{"formula": "AgInTe2", "sg": "I-42d", "case": "temperature: 300", "observed": "thermal conductivity = 1.5 W/(m K) (chalcopyrite)", "xc": "Boltzmann equation in r2SCAN+rVV10", "mean lattice thermal conductivity at 300 K by the Boltzmann equation in r2SCAN [W/(m K)]": 1.56, "lattice thermal conductivity in its worst direction at 300 K by the Boltzmann equation in r2SCAN [W/(m K)]": 1.52, "ratio of the best direction's lattice thermal conductivity to the worst's at 300 K by the Boltzmann equation in r2SCAN": 1.09, "mean width of the phonons, as a share of their frequency, at 300 K by the Boltzmann equation in r2SCAN [%]": 5.00, "share of the lattice thermal conductivity that is tunnelling between modes at 300 K by the Boltzmann equation in r2SCAN [%]": 6.00}